r2SCAN+D3(BJ) predicts that Sb substituting for Zr in 1T-ZrTe2 [P-3m1] (1 in 9) has an a-axis lattice constant of 4.035 Å, a cell length c of 6.631 Å, an average distance from the impurity site to the 6 nearest atoms of 2.995 Å and a relative change in volume per atom of 1.490 %. r2SCAN meta-GGA gives Al substituting for Hg (site 3 of 4) in Mg2Hg4Se3Te3 [P1] (1 in 12) an a-axis lattice constant of 4.510 Å, a b-axis length of 8.866 Å, a cell length c of 9.892 Å, an average distance from the impurity site to the 4 nearest atoms of 2.544 Å and a relative change in volume per atom of -0.343 %.